DFT results

crystal  space group  case  method  DOS near EF (about ±0.2 eV) [states/eV per atom]
BaPtSi3  I4mm  -  r²SCAN  0.328
trigonal ReMoS3Se  P3m1, #156  under biaxial strain of +1% in the (0001) plane  r2SCAN+SOC  0.443